DFT-PBEsol run on Pd (Fm-3m) finished: direction-averaged ρλ = 4.097 10⁻¹⁶ Ω m², Poisson's ratio (Voigt–Reuss–Hill average) = 0.384, longitudinal acoustic velocity (polycrystalline average) = 4.776 km/s, polycrystalline transverse sound velocity = 2.075 km/s, elastic Debye temperature θD = 285.4 K [observed: Poisson's ratio 0.39 (296 K, annealed), longitudinal speed of sound 4.68 km/s, transverse speed of sound 1900 m/s (fcc), Debye temperature 274 K (low-temperature value)]
DFT (LDA) run on CoPd (P4/mmm, No. 123) finished: direction-averaged ρλ = 5.699 10⁻¹⁶ Ω m², ab-plane ρ × λ = 5.570 10⁻¹⁶ Ω m², c-axis resistivity–mean free path product = 5.976 10⁻¹⁶ Ω m², ΔE_mix vs. Fm-3m Pd and Fm-3m Co = 96.16 meV atom⁻¹